CsOH in P21/m
functional: r2SCAN+rVV10
hole eff. mass (b direction): 1.6 m0
hole eff. mass (5° from a): 2.2 m0
effective mass of holes at 5° to the ab-plane normal: 6.4 m0

nickel(II) fluoride in Pbcn, orthorhombic
functional: r2SCAN+U
hole effective mass along the c axis: 4.8 m0
hole effective mass along the a axis: 6.4 m0
hole eff. mass (b direction): 6.7 m0

FeH₃C₄PO₄ in Cc, monoclinic
functional: r2SCAN+rVV10
hole eff. mass (b direction): 12 m0
effective hole mass along a direction tilted 2° from the normal to the b–c plane: 49 m0

sodium calcium pyrophosphate in P1̄, triclinic
functional: DFT-r2SCAN
effective hole mass along a direction tilted 7° from the normal to the b–c plane: 9.9 m0
hole effective mass mh* at 14° from [010]: 29 m0

PbLa₂I₂ in P3̄m1, trigonal
functional: r2SCAN+rVV10
hole effective mass in the ab plane: 1.1 m0
hole effective mass along the c axis: 15 m0

BaAu2GeSe4 in I222
functional: r2SCAN+rVV10
hole eff. mass (b direction): 0.26 m0
hole effective mass along the c axis: 0.45 m0
hole effective mass along the a axis: 1.7 m0

Cu2FeGeS4 in I-4
functional: DFT-r2SCAN
hole effective mass in the ab plane: 2.6 m0
hole effective mass along the c axis: 1.9 m0

Sr₃In₂(SeO₃)₆ in R3̄c, rhombohedral
functional: DFT-r2SCAN
hole effective mass in the ab plane: 42 m0
hole effective mass along the c axis: 28 m0

Y₆UO₁₂ in R3̄, rhombohedral
functional: DFT-r2SCAN
hole effective mass in the ab plane: 3.5 m0
hole effective mass along the c axis: 9.1 m0

CsBiBrF₃ in C2/m, monoclinic
functional: DFT-r2SCAN
effective mass of holes at 4° to the c-axis: 2.6 m0
hole eff. mass (b direction): 3.6 m0
effective hole mass along a direction tilted 4° from the normal to the b–c plane: 32 m0

K2CaZnAs2 in Ibam
functional: r2SCAN+rVV10
hole effective mass along the a axis: 0.57 m0
hole effective mass along the c axis: 1.7 m0
hole eff. mass (b direction): 3.3 m0

Ag₂HgIrF₈ in P2/m, monoclinic
functional: DFT-r2SCAN
mh* at 3° from [101̄]: 4.5 m0
mh* at 11° from [101]: 6.6 m0
hole eff. mass (b direction): 24 m0

Cs2TcCl4F2 in C2/m
functional: r2SCAN+rVV10
hole effective mass along the a axis: 4.4 m0
hole eff. mass (b direction): 12 m0

potassium aurate in Cmcm, orthorhombic
functional: DFT-r2SCAN
hole effective mass along the c axis: 1.1 m0
hole eff. mass (b direction): 6.5 m0
hole effective mass along the a axis: 27 m0

Cu₂PuBr₈ in C2/m, monoclinic
functional: r2SCAN+rVV10
hole eff. mass (5° from a): 2.4 m0
hole eff. mass (b direction): 4.9 m0
effective mass of holes at 5° to the ab-plane normal: 16 m0

HfAs2O7 in P21/c
functional: DFT-r2SCAN
effective mass of holes at 3° to the ab-plane normal: 21 m0

RbGaSi₃O₈ in P1̄, triclinic
functional: DFT-r2SCAN
mh* at 3° from [111]: 3.5 m0
mh* at 17° from [11̄1̄]: 27 m0

CaO₃ in Aea2, orthorhombic
functional: DFT-r2SCAN
hole eff. mass (b direction): 2.0 m0
hole effective mass along the c axis: 2.1 m0
hole effective mass along the a axis: 2.3 m0

MgHg₂Se₂S in Cmc2₁, orthorhombic
functional: r2SCAN+rVV10
hole effective mass along the a axis: 0.52 m0
hole eff. mass (b direction): 1.0 m0
hole effective mass along the c axis: 1.7 m0

C₁₀H₂₂MgN₄O₁₆P₄ in P1̄, triclinic
functional: r2SCAN+rVV10
mh* at 19° from [011̄]: 5.0 m0
effective hole mass along a direction tilted 14° from the normal to the b–c plane: 6.0 m0
mh* at 15° from [11̄1̄]: 18 m0

C17H15NO2S in P-1
functional: r2SCAN+rVV10
hole effective mass mh* at 21° from the b* axis: 4.5 m0
effective mass of holes at 13° to the c-axis: 8.2 m0
effective hole mass along a direction tilted 11° from the normal to the b–c plane: 45 m0

K2YGaBr6 in R3
functional: r2SCAN+rVV10
hole effective mass in the ab plane: 1.1 m0
hole effective mass along the c axis: 2.2 m0

Tl2Co(H2P2O7)2·2H2O in P-1
functional: r2SCAN+U
hole effective mass mh* at 5° from [010]: 21 m0

(C₈H₁₄N₂)Cl₂ in P1̄, triclinic
functional: r2SCAN+rVV10
effective hole mass along a direction tilted 30° from the normal to the b–c plane: 1.4 m0
mh* at 10° from [101̄]: 2.6 m0
hole effective mass mh* at 5° from the b* axis: 8.5 m0

Cs₂Hg₃F₈ in C2/m, monoclinic
functional: DFT-r2SCAN
hole effective mass along the c axis: 2.7 m0
hole eff. mass (b direction): 16 m0

C₇H₇NO₅U in P1̄, triclinic
functional: r2SCAN+rVV10
mh* at 23° from [011̄]: 2.3 m0
mh* at 10° from [101̄]: 3.4 m0
effective hole mass along a direction tilted 29° from the normal to the b–c plane: 13 m0

BeInF₅ in C2/c, monoclinic
functional: DFT-r2SCAN
hole eff. mass (12° from a): 3.0 m0
effective mass of holes at 12° to the ab-plane normal: 5.8 m0
hole eff. mass (b direction): 7.2 m0

AgSe₂O₅ in C2/c, monoclinic
functional: r2SCAN+rVV10
effective mass of holes at 12° to the c-axis: 0.89 m0
effective hole mass along a direction tilted 12° from the normal to the b–c plane: 3.0 m0
hole eff. mass (b direction): 4.2 m0

Sr5Cr3O12F in P63
functional: r2SCAN+U
hole effective mass in the ab plane: 32 m0
hole effective mass along the c axis: 41 m0

Ba₂CeMoO₆ in I4/m, tetragonal
functional: r2SCAN+U
hole effective mass in the ab plane: 12 m0
hole effective mass along the c axis: 8.1 m0

CsRb₂CrO₄ in I4̄2m, tetragonal
functional: r2SCAN+U
hole effective mass in the ab plane: 12 m0
hole effective mass along the c axis: 7.0 m0

SrCuN in C2/c, monoclinic
functional: DFT-r2SCAN
effective hole mass along a direction tilted 3° from the normal to the b–c plane: 1.3 m0
effective mass of holes at 3° to the c-axis: 3.3 m0
hole eff. mass (b direction): 5.3 m0